{"compound": "TiVSn2O8", "space_group": "Immm", "method": "MS-B86bl", "computed band gap [eV]": 0.94}
{"compound": "BaMn2Bi2", "space_group": "I4/mmm", "system": "at a pressure of 1 GPa", "method": "HISS", "computed band gap [eV]": 0.78}
{"compound": "Ba2FeTaO6", "space_group": "Fm-3m", "method": "HSE06", "remark": "not the ground state", "computed band gap [eV]": 2.89}
{"compound": "AlInTe2", "space_group": "I222", "method": "HISS", "computed band gap [eV]": 0.35}